Computed values

With RPBE, we obtain for a single Ru adatom on the Ta(110) surface whose outermost layer is one-quarter W (remark: not checked against measurements; the added element's arrangement is assumed) a ΔE_hop, easy direction of 0.971 eV.
Calculations on vacancy-compensated Sr-doped Pca2₁ Hf0.5Zr0.5O2, Sr on 6.25% of cation sites and vacancies on 3.12% of O sites ((001) film at 0% biaxial strain, one quasi-random Hf15Zr15Sr2O62 cell, single domain, axis 1 the long one and 3 along the polarization as counted from fluorite) with DFT-r2SCAN (remark: not checked against measurements) yield a stiffness matrix element C44 of 85 GPa, a stiffness matrix element C55 of 72 GPa and a stiffness matrix element C66 of 100 GPa.
With HSE06 on r2SCAN geometries, we obtain for an O atom (bonded to 3 Ga at 1.86 to 2.10 Å) in a-InGaO (In:Ga = 1:5) (defect-free, quenched sample 2) (remark: such values missed their lab check; a learned potential made the glass) a ¹⁷O quadrupolar coupling constant C_Q of 5.42 MHz.
Calculations on an O atom (neighbours Zn at 1.92 Å (which has 4 O), In at 2.09 Å (4 O), In at 2.45 Å (6 O), In at 2.48 Å (5 O); 2.73 Å from the defect) at an O vacancy (charge +2; the missing O was bonded to 2 In and 1 Zn; nearest metals In at 2.2 Å, Zn at 2.3 Å, In at 2.4 Å, Ga at 3.2 Å and In at 3.5 Å) in amorphous InGaZnO4 with a low mass density of 4.75 g cm⁻³ with DFT-r2SCAN (remark: not checked against measurements; a learned potential made the glass; includes a lasting rearrangement of the glass; without the cell's charged background, about 0.2 eV higher per unit of positive charge; with the core hole its sign may differ) yield an O 1s BE shift (initial state only) vs. mean O BE of the defect-free film of 0.36 eV and an initial-state oxygen 1s core-electron binding energy minus that of the same atom without the defect of 0.95 eV.
Calculations on the aqueous cleavage of the Si-O bond of Si(OSiH3)2(SiH3)-OSiH3 (a cluster model of silicon's native oxide) by acid hydrolysis with H3O⁺ (3 further explicit waters, etchant at 1 mol/L, an alternative to the lowest path found, direct path with no adduct) with LC-ωPBE-D3(BJ)/SMD//B3LYP-D4 (remark: this method missed its lab check; probably too high, as the hydronium must stay beside the bond) yield a Gibbs free energy barrier at 25 °C (largest rise from the reactants or any preceding minimum) of 100.3 kJ/mol.
Calculations on a regular O atom near the interface of amorphous SiO2 on β-Ga2O3(-201) (3.1 Å into the amorphous SiO2 from interface 2, total charge +1, reaction: O-H → H on another O, sought towards the channel's middle) with r2SCAN + harmonic transition-state theory (remark: one path at one site in one model; only H's modes are counted; no tunnelling; not checked against measurements) yield a factor by which the forward reaction is faster with hydrogen than with deuterium at 125 °C of 2.7, a factor by which the forward reaction is faster with hydrogen than with deuterium at 400 °C of 1.9, a hydrogen-to-deuterium isotope effect on the backward reaction rate at 125 °C of 3.8 and a hydrogen-to-deuterium isotope effect on the backward reaction rate at 400 °C of 2.4.
Calculations on boron-site chromium in cubic boron monophosphide (neutral, 3 unpaired electrons) with DFT-PBEsol (remark: rough, as its electronic state depends on the k-points; sensitive to a small gap between the defect's levels) yield an on-site force constant of Cr along the softest direction of 15.8 eV/Å², a middle eigenvalue of the on-site force-constant matrix of Cr of 15.8 eV/Å² and an on-site force constant of Cr along the stiffest direction of 22.0 eV/Å².
Calculations on the gas-phase reaction ReCp(CO)2(CNMe) → ReCp(CO)(CNMe) + CO (CNMe: methyl isocyanide) with CCSD(T)//PBE0-D3(BJ) (remark: not checked against measurements; a ground state's spin is unsure) yield a bond-breaking enthalpy at 298 K of 282.5 kJ/mol.
Calculations on an O atom (bonded to 4 In; 2.66 Å from the defect) at an O vacancy holding one H (charge +1; as H on metal; the missing O was bonded to 2 In and 2 Ga; nearest metals Ga at 2.1 Å, In at 2.2 Å, In at 2.2 Å, Ga at 2.4 Å and In at 3.5 Å) in amorphous InGaZnO_x (In/Ga/Zn molar ratio 3/2/1) with LAK on r2SCAN geometries (remark: such values missed their lab check; a learned potential made the glass) yield a ¹⁷O quadrupolar coupling constant C_Q of -1.65 MHz.
Calculations on gold at an interstitial site in 3C-carborundum [No. 216] (charge +1, no free-carrier scattering, 1e20 defects/cm³) with PBEsol (partly with r2SCAN force constants) + T-matrix and Boltzmann transport (remark: the same calculation in r2SCAN missed its lab check on dopants that give free carriers; the defect's scattering is probably a little low; from a small supercell, whose images affect the defect strongly) yield a lattice thermal conductivity at room temperature with a boundary scattering length of 20 nm of 25.4 W/m·K, a lattice thermal conductivity at room temperature with a boundary scattering length of 100 nm of 49.9 W/m·K and a lattice thermal conductivity at room temperature with a boundary scattering length of 1000 nm of 74.1 W/m·K.
With LAK, we obtain for the Sc-Ni-Ga compound ScNi2Ga [No. 225] (r2SCAN structure) a ρ₀ × λ, isotropic constant electron mean free path of 8.78 ×10⁻¹⁶ Ω m².
With DFT-r2SCAN, we obtain for Au on Ti's site next to a vacancy of Ti in C54 TiSi2 [Fddd] (in the lowest form on its migration path) (remark: a rival form or path lies close; not checked against measurements) a V_rel of -0.1 Å^3.
With r2SCAN+rVV10, we obtain for HfO2 with the monoclinic P21/c structure and 6.25% cationic substitution by Si (clamped to the polar phase's (001) plane at +1% biaxial strain, in its own lowest orientation, one quasi-random Hf30Si2O64 cell) an average Bader charge per Si atom of 3.29 e, an average Bader charge per Hf atom of 2.72 e and an average Bader charge per O atom of -1.38 e.
Calculations on a single La vacancy on Si-terminated LaSi2(112) (ThSi2 type) (ideal cut, lowest-energy termination) with DFT-PBEsol (remark: not checked against measurements; this ideal face wouldn't be stable in equilibrium) yield an effective energy of formation at 300 °C with respect to the bulk stoichiometric crystal of 0.48 eV.
With ωB97M-V/C-PCM//B3LYP-D4, we obtain for H2PO4⁻-promoted hydrolytic scission of the Si–N bond of the Si3N4 model cluster SiF3-N(SiH3)2 in water (3 further explicit waters, etchant at 1 mol/L, associative path) (remark: this method missed its lab check) a Gibbs free energy of the third intermediate (adduct) relative to the separated reactants at 25 °C of -13.5 kJ/mol, a TS4 Gibbs energy ΔG referenced to the separate reactants at 25 °C (transfer of hydrogen) of 20.6 kJ/mol, a ΔG_IM4 relative to the sum of the isolated reactants (adduct, T = 25 °C) of 11.4 kJ/mol and a ΔG of the product complex vs. separated reactants (25 °C) of -31.5 kJ/mol.
Calculations on the gas-phase ligand exchange TiF4 + AlI3 → TiF3I + AlFI2 with CCSD(T)//ωB97X-D3(BJ) (remark: not checked against measurements) yield a molar reaction enthalpy Δ_rH at T = 298 K of 1.6 kJ/mol.
With r2SCAN-D4/SMD//B3LYP-D4 with 12 explicit outer waters, we obtain for the aqueous-phase ligand exchange [Pt(H2O)4]²⁺ + C2H3O2⁻ → [Pt(C2H3O2)(H2O)3]⁺ + H2O (ligand, in any protonation state: acetate) (remark: the same calculation in ωB97M-V/SMD missed its lab check; the method's mean absolute error on like measurements is 1.9 log units) a log10 of the complex formation constant at 25 °C of 5.2.
Calculations on gaseous GaCl(NMe3) (name: chloro(trimethylamine)gallium) with ωB97M-V//ωB97X-D3(BJ) yield a gallium 4s content of the orbital vacated by vertical electron removal of 37 %, a nitrogen 2p content of the orbital vacated by vertical electron removal of 19 %, a chlorine 3p content of the orbital vacated by vertical electron removal of 18 %, a gallium 4p content of the orbital vacated by vertical electron removal of 13 %, a hydrogen 1s content of the orbital vacated by vertical electron removal of 5 % and a r.m.s. radius of the orbital that loses an electron on vertical ionisation of 2.1 Å.
With B2GP-PLYP-D3(BJ)//ωB97X-D3(BJ), we obtain for gaseous Si(GeH3)F3 (name: trifluoro(germyl)silane) (remark: not checked against measurements) an adiabatic ionisation energy of 10.34 eV, an adiabatic electron affinity E_ea of -0.01 eV and a vertical photodetachment energy of the anion of 1.64 eV.
Calculations on the gas-phase reaction PtCpMe3 → PtMe3 + Cp with a collision-limit estimate on r2SCAN-D4//PBE0-D3(BJ) (remark: not checked against measurements) yield a log10 of an upper bound on the high-pressure rate constant in s⁻¹ at 200 °C of -10.1, a log10 of an upper bound on the high-pressure rate constant in s⁻¹ at 300 °C of -4.8 and a log10 of an upper bound on the high-pressure rate constant in s⁻¹ at 400 °C of -1.0.
Calculations on the reaction Ru(CH2CHCHCH2)(PhEt)* → Ru(cyclo[C(CHCH3)CHCHCHCHCH])(CH2CHCHCH2)* + H* on Ru(0001) precovered with 10.1 H per nm² (1.59 nm² cell, PhEt: ethylbenzene) with harmonic transition-state theory on r2SCAN+rVV10//rev-vdW-DF2 (remark: the same calculation in rev-vdW-DF2 missed its lab check on clean surfaces' barriers; the search may have missed a lower arrangement of the layer; may be too fast, as any rise to the separated fragments isn't counted) yield a log10(k_f/s⁻¹) at 200 °C of 9.2, a log10(k_f/s⁻¹) at 300 °C of 9.8, a log10(k_f/s⁻¹) at 400 °C of 10.2 and a log10 of the reactive sticking coefficient at 300 °C, neglecting site blocking by the layer of 0.0.
Calculations on a Cl atom (bonded to In; accepting an H bond from O) of intact adsorbed InCl3 on amorphous SiO2 with 4.1 OH per nm² (coverage 0.69 per nm²) with PBEsol ΔSCF on r2SCAN+rVV10 geometries (remark: its lab check passed, but had no case like this; one small patch, and a learned potential made the glass; the surface is metastable, as it has a lower form) yield a BE(Cl 2p3/2) relative to E_vac of the surface prior to adsorption (single-line experimental calibration) of 204.96 eV.
Calculations on an anatase TiO2/HfO2 (001) superlattice (1 and 1 cation planes in turn, stress-free, space group C2, the ideal anatase cell's axes a ≤ b) with DFT (LDA) (remark: not checked against measurements) yield a unit cell parameter a of 3.866 Å, a unit cell parameter b of 3.866 Å, a length of lattice vector c of 9.951 Å, a V/f.u. of 37.17 Å^3 and a largest departure of a unit-cell angle from 90° of 0.5 deg.
With ωB97M-V//ωB97X-D3(BJ), we obtain for Ni(C2H4)⁻(g) → Ni⁻(g) + C2H4(g) (remark: not checked against measurements; unsure, as CCSD(T) disagrees; more diffuse functions might bind the anion more) a dissociation energy at 0 K of 0.13 eV.
With RPBE, we obtain for MgZn2-type ScRu2 a unit-cell parameter a of 5.166 Å and a length of lattice vector c of 8.6723 Å. Measurements on it find a = 5.195, c = 8.525 Å (MgZn2 type (C14)).
Calculations on a surface Rh atom (bonded to 9 Rh, and to C and Al of the adsorbate; 0.2 Å above the adsorbate-free surface's top heavy atom) beside intact adsorbed AlMeCl2 on bare Rh(111) slab (coverage 1.01 per nm²) with r2SCAN ΔSCF on r2SCAN+rVV10 geometries (remark: its lab check passed, but had no case like this) yield a Rh 3d5/2 binding energy (referenced to the Fermi level, calibrated to one measured line) of 307.20 eV, a Rh 3d5/2 BE shift from the substrate signal of -0.01 eV, a Rh 3d5/2 core-level shift excluding final-state screening, relative to the same line of the substrate of -0.31 eV and a ΔBE_final(Rh 3d5/2) vs. substrate peak of 0.30 eV.
With HSE06-D3(BJ)//r2SCAN+rVV10, we obtain for the reaction Be (adatom) + In (top layer) → Be (top layer) + In (adatom) (incorporation of an adatom) on clean InP(110) (1.47 nm² cell) (remark: its k-points omit Γ, so the gap may be too wide) a calculated gap of the thin slab with its surface states (with Be as an adatom) of 2.08 eV, a highest occupied level of the slab (with Be as an adatom, relative to vacuum) of -5.45 eV, a lowest unoccupied level of the slab (with Be as an adatom, relative to vacuum) of -3.37 eV, a calculated gap of the thin slab with its surface states (with Be in the top layer, and the In atom that it displaced as an adatom nearby) of 2.03 eV, a highest occupied level of the slab (with Be in the top layer, and the In atom that it displaced as an adatom nearby, relative to vacuum) of -5.43 eV and a lowest unoccupied level of the slab (with Be in the top layer, and the In atom that it displaced as an adatom nearby, relative to vacuum) of -3.40 eV.
Calculations on the Pt-Cd-Zn compound Pt2CdZn [No. 123] (r2SCAN structure) with r2SCAN + spin-orbit coupling + Boltzmann transport with a constant mean free path (remark: not checked against measurements) yield an orbital magnetoresistance with the field perpendicular to the current (three-axis average, field × mean free path = 100 T nm) of 0.52 %, an orbital magnetoresistance with the field perpendicular to the current (three-axis average, field × mean free path = 1000 T nm) of 21 %, a longitudinal Lorentz-force magnetoresistance Δρ/ρ_0 (three-axis mean, B × mean free path = 100 T nm) of 0.077 % and a longitudinal Lorentz-force magnetoresistance Δρ/ρ_0 (three-axis mean, B × mean free path = 1000 T nm) of 1.9 %.
With optB88-vdW//rev-vdW-DF2, we obtain for the reaction CHCHCCCH2CHC* + O* → CCHCH2CCCHC* + OH* on Ir(111) (remark: not checked against measurements) a reaction energy at infinite separation of the adsorbed species of 0.59 eV.
Calculations on a free-standing 1.03 nm diameter [001] nanowire of WSi2 [I4/mmm] (48 atoms per repeat, as W16Si32) with RPBE on rescaled r2SCAN geometries (remark: not checked against measurements) yield an E − E_bulk per atom at 0 K of 0.722 eV atom⁻¹ and an excess energy normalized by the nominal surface area at 0 K of 2.17 J/m^2.
Calculations on Er on Ga's site in wurtzite GaN [P63mc] (neutral, 1e20 defects/cm³, averaged over directions) with PBEsol (partly with r2SCAN force constants) + T-matrix and Boltzmann transport (remark: the same calculation in r2SCAN missed its lab check; from a small supercell, whose images affect the defect strongly) yield a lattice thermal conductivity at room temperature with a boundary scattering length of 20 nm of 16.4 W/m·K, a lattice thermal conductivity at room temperature with a boundary scattering length of 100 nm of 35.2 W/m·K and a lattice thermal conductivity at room temperature with a boundary scattering length of 1000 nm of 59.0 W/m·K.
Calculations on a carbon vacancy in cubic diamond (carbon) (charge -1, spin 3/2, about Td symmetry, nucleus: C with 4 C at 1.50 to 1.55 Å, 1.5 Å from the atom with the most spin, mean of 12 alike) with r2SCAN on HSE06 geometries yield a net unpaired spin inside the atomic Voronoi polyhedron of -0.003 electrons.